A (110) film of SrCa4Mg (with a thickness of about 8 Å, orientation given in the ordered crystal's own axes) was studied in DFT-LDA, where its E_vac − E_F equals 2.92 eV.
NbSiC2(100) surface (Pmn2_1) (thickness t = 7.9 Å) was studied in GGA-PBEsol, where its E_vac − E_F equals 4.27 eV.
Within v2-sregTM, Ti4NbRu5(110) surface (P4/mmm) (thickness t = 8.7 Å) is found to have an E_vac − E_F of 4.60 eV.
Within BLYP, the (001) surface of LaZrCu (Cmcm) (4.9 Å film) is found to have an E_vac − E_F of 1.96 eV.
Within HSE, the (110) surface of WPd5Cu4 (P4/mmm) (3.9 Å film) is found to have an E_vac − E_F of 4.75 eV.
The (100) surface of HfZrNb2Sn2 (I4mm) (4.0 Å film) was studied in BLYP, where its E_vac − E_F equals 3.30 eV.
Within HSE, HfNbCSn(11-20) surface (P-3m1) (thickness t = 4.9 Å) is found to have an E_vac − E_F of 3.49 eV.
A sheet of HfTaSe2Te2 (P2/m) (3-layer stack) was studied in optB88-vdW, where its E_vac − E_F equals 4.75 eV.
LaCoGe2(001) surface (Cmcm) (thickness t = 10.5 Å) was studied in GGA-PBEsol, where its E_vac − E_F equals 3.92 eV.
Within SCAN+rVV10, TaVSi(001) surface (Pnma) (thickness t = 11.8 Å) is found to have an E_vac − E_F of 4.48 eV.
Ti5WCo4(110) surface (P4/mmm) (thickness t = 4.3 Å) was studied in r²SCAN, where its E_vac − E_F equals 4.14 eV.
Within HISS, the (11-20) surface of ZrTa2NbN4 (P-6m2) (7.5 Å film) is found to have an E_vac − E_F of 4.08 eV.